| formula | symmetry | system | theory | remark | result |
|---|---|---|---|---|---|
| a bilayer of SnSSe (Se-Sn-S from the bottom) on PtSe2 in AbC CbA stacking | - | sites lettered from the bottom, anions in capitals, strained to a common lattice | rev-vdW-DF2 | not checked against measurements | electrostatic potential step (vacuum above minus below) -295.0 mV |
| the Σ13 (431)[-111] symmetric tilt grain boundary in bcc Mo | - | pulled along its normal at 0 K with the lateral lattice held, 40-site bicrystal 2.7 Å across at its narrowest with boundaries 13 Å apart, 450 eV cutoff, strain counted from the clean bicrystal's length, tension positive | DFT-r2SCAN | not fully relaxed | normal stress (at 14.25% strain) 20.0 GPa; normal stress (at 15% strain) 18.9 GPa |
| Zn/Mo co-substituted Pca2₁ ZrO2 (Zn on 6.25% of cation sites, Mo on 6.25% of cation sites) | - | relaxed lattice parameters and positions (zero stress), one Zr28Zn2Mo2O64 SQS, no configurational averaging | DFT (LDA) | not checked against measurements | mean optical permittivity 5.79 |
| rutile TiO2 | - | substitutional chromium impurity at the titanium site, charge 0, spin 1, about C2 symmetry, nucleus: Ti with 6 O at 1.92 to 2.05 Å, 3.52 Å from the atom with the most spin, mean of 4 alike | DFT-HSE06 | not checked against measurements | quadrupole coupling eQVzz/h of ⁴⁷Ti -19.3 MHz; field-gradient asymmetry η 0.48 |
| intermediate minimum on the potential energy surface for the gas-phase ligand exchange WO2Cl2 + BBr3 → WO2BrCl + BBr2Cl | - | singlet state, old and new bonds both present | ωB97X-D3(BJ) | - | B-Cl distance (bond that the reaction forms) 1.91 Å; B-Cl Mayer bond order (bond that the reaction forms) 0.88 |
| cubic InP | F-43m | Si substituting for P at the P-core 60° perfect dislocation, Burgers vector 1/2⟨110⟩, line along ⟨110⟩, glide plane (111), core structure: glide set, with a 5/7 ring and a single period, one defect per 16.7 Å of line | HSE06 on r2SCAN geometries | the same calculation in r2SCAN missed its lab check in Si; includes the potential of a charged line, which depends on the cell | binding energy to the dislocation (positive if they attract, Fermi level 0.81 eV above the valence band) 1.50 eV; binding energy to the dislocation (positive if they attract, Fermi level 1.2 eV above the valence band) 0.72 eV |
| Si/Ti-terminated (131) surface of C54-structured TiSi2 containing one Ta-on-Si point defect at a depth of 4.6 Å | - | indexed with a < b < c | rev-vdW-DF2 | this method missed its lab check on pure metals | substitution energy (Ta taken from solid Ta, Si returned to solid Si) 1.53 eV |
| corundum (Al2O3) | - | substitutional lanthanum impurity at the aluminum site adjacent to a substitutional chlorine impurity at the oxygen site, charge 0, spin 1/2, about C1 symmetry, nucleus: Cl with 3 Al at 2.13 to 2.25 Å and 1 La at 2.61 Å, part of the defect, 2.61 Å from the atom with the most spin | PBEsol on HSE06 geometries | this charge is never the stable one; the isotropic part lacks core polarization; in a test radical the isotropic part was over 25% off the all-electron value | isotropic ³⁵Cl hyperfine coupling a 11.2 MHz; axial ³⁵Cl hyperfine coupling b (A∥ = a + 2b) -0.40 MHz |
| α-cristobalite SiO2(101) with 4.9 single silanols per nm² | - | reaction O-SiH(NMe2)2* + OH → O-SiH(NMe2)(OH)* + NMe2 (ligand's substitution by a radical; following O-H* + SiH(NMe2)3 → O-SiH(NMe2)2* + HNMe2; the grafted Si is bonded to one O of the surface), 1.63 nm² cell | rev-vdW-DF2//r2SCAN+rVV10 | not checked against measurements | reaction energy (from the separated reactants to the separated products) -1.50 eV; reaction energy (from the separated reactants to the separated products, at the best site found) -1.58 eV; reaction energy (from the separated reactants to the adsorbed products, before desorption) -2.22 eV; desorption energy of the gaseous product 0.72 eV |
| SiH(NMe2)3 adsorbed on GaN(0001), with NH2 on three in four of the top Ga atoms and NH3 on the rest | - | associative (non-dissociative) adsorption at 0.95 nm⁻² | r2SCAN+rVV10 | the slab has an unscreened polarization field | net Bader charge on the adsorbate 0.01 e; vacuum level shift on adsorption -0.37 eV |
| amorphous In-Ga oxide (In:Ga = 1:5) | - | In atom (bonded to 6 O at 2.08 to 2.26 Å), defect-free, quenched sample 3 | r2SCAN with semicore states | such values missed their lab check, which had only other elements; a learned potential made the glass; the sign means little, as η is near 1 | quadrupole coupling C_Q of ¹¹⁵In 152 MHz |
| C solute at the fcc Ir Σ3 (112)[1-10] STGB | - | interstitial, 2.76 solute atoms/nm² | DFT-r2SCAN | - | shortest C-Ir distance 2.04 Å; Bader charge of the C solute -0.58 e; expansion normal to the boundary, relative to the clean one 0.08 Å |
| aqueous-phase [Au(C3H2O4)(OH)(H2O)] | - | square planar, singlet, ligand bound by 2 carboxyl O; ligand, in any protonation state: malonate | ωB97M-V/SMD//B3LYP-D4 with no outer waters | - | lowest Wiberg bond order from Au to the ligand's carboxyl O 0.36; highest Wiberg bond order from Au to the ligand's carboxyl O 0.48; Wiberg bond order from Au to hydroxide 0.53; Wiberg bond order from Au to water 0.30 |
| the reaction Ta((CH3)3CN)(HN(CH3)2)(NH)* → Ta((CH3)3CN)(NH)* + HN(CH3)2* on N-terminated ε-TaN(10-11) | - | - | optB88-vdW//rev-vdW-DF2 | the same calculation in rev-vdW-DF2 missed its lab check; the saddle is mainly another motion than the bond's breaking | activation barrier from the adsorbed reactant 1.43 eV |
| InN(0001) with co-adsorbed H on surrounding sites | - | reaction NH3(g) + Cl* → NH2* + HCl(g) (exchange with a surface group; the molecule's H atom bonds to the surface group's Cl atom, and the rest of the molecule stays on the surface) at a surface In atom, fractional H surface coverage 0.75, In-H at a neighbouring site, slab supercell with 1.30 nm² surface area per side | r2SCAN+rVV10 | not checked against measurements; a lower path may exist; no saddle was found | activation barrier (from the adsorbed state) 2.59 eV |
| Si vacancy near the interface in a HfO2/SiO2/Si(110) stack | - | 6.5 Å into the Si from interface 4, the lower (110) face of Si against SiO2, at a site bonded to 4 Si | DFT-HSE06 | one site in one model | net spin moment (charge state -1) 1 μB; shortest distance across the vacancy, Si-Si (charge state -1) 2.71 Å; largest Hirshfeld spin of one atom, on Si (charge state -1) 0.27 μB |
| the reaction SiCl* + H* → HCl* + Si* on Ni/Si-terminated NiSi(010) (axes b < a < c) | - | - | harmonic transition-state theory on rev-vdW-DF2 | this method missed its lab check on barriers; only an estimate, as no saddle converged | log10 of the forward rate constant in s⁻¹ (200 °C, per site at unit coverages) -2.2; log10 of the forward rate constant in s⁻¹ (300 °C, per site at unit coverages) 0.8; log10 of the forward rate constant in s⁻¹ (400 °C, per site at unit coverages) 2.8; log10 of the backward rate constant in s⁻¹ (300 °C, per site at unit coverages) 13.1 |
| pristine m-HfO2(001) | - | ordered monolayer of the carboxylic acid C13H10O2 (R-COOH → RCOO* + H*, R = biphenyl-4-yl, H* on a surface anion) | r2SCAN+rVV10 on rev-vdW-DF2 geometries | this kind of calculation missed its lab check; at one density or more, includes a rearrangement of the surface | packing density with the lowest energy per molecule (out of 2.53 and 3.79) 2.53 molecules/nm² |
| second transition state in the aqueous oxidation of the Si-Ge bond of Si(GeH3)2(OH)-GeH3 (a cluster model of SiGe) by peracetic acid with HF | - | 3 further explicit waters, etchant at 1 mol/L, its parts already together, multistep oxidation; at this point: Ge-O forms, Si-Ge breaks, O-O breaks and 2 H transfers | ωB97M-V/SMD//B3LYP-D4 | - | Si-Ge Wiberg bond order (bond to the leaving group) 0.76; intrinsic atomic orbital charge on the central Si 0.86 e; intrinsic atomic orbital charge on the leaving Ge 0.17 e |
| Ti(0001) with a terrace I coverage of 0.8 nm⁻² | - | etch step *Ti + *I → TiI(g) (the Ti is an adatom, and takes I from the terrace), periodic surface cell, 1.19 nm² in area | r2SCAN+rVV10 | r2SCAN+rVV10's magnetism here may be an artefact | zero-point correction to the activation barrier 0.00 eV |
| tetragonal CuAl2 | I4/mcm | silicon atoms randomly occupying aluminum lattice sites, Al-site fraction 4%, overall site fraction 2.9/100 | r2SCAN on PBEsol geometries | - | density of states at the Fermi level 0.30 states/(eV atom) |
| rutile GeO2 (P42/mnm) doped with F on 1.04% of the O sites (7.5×10²⁰ cm⁻³) | - | periodically doped with neutral impurities, r2SCAN cell parameters from before doping, excluding SOC | DFT-r2SCAN | not checked against measurements | band velocity relative to the undoped band's (corrected for the array's band folding, at the Fermi surface) 1; spectral weight kept by the unfolded band (at the Fermi surface) 98 %; share of the band on F (at the Fermi surface) 0.4 %; share of the band on the replaced atom before doping (at the Fermi surface) 0.5 % |
| SiMe3(NMe2) adsorbed on Ge(111), with one Cl on each top Ge atom | - | associative (non-dissociative) adsorption at 0.80 nm⁻² | rev-vdW-DF2//r2SCAN+rVV10 | not checked against measurements | adsorption energy (negative if bound) -0.51 eV |
| atomic Ru adlayer on Al/Ru-terminated RuAl(110) | - | slab area 1.01 × 10⁻¹⁴ cm² per cell | optB88-vdW//rev-vdW-DF2 | not checked against measurements | mean formation energy per adsorbate (1.0 per nm², against Ru(s)) 1.46 eV; mean formation energy per adsorbate (15.8 per nm², against Ru(s)) 0.45 eV; mean formation energy per adsorbate (16.8 per nm², against Ru(s)) 0.46 eV |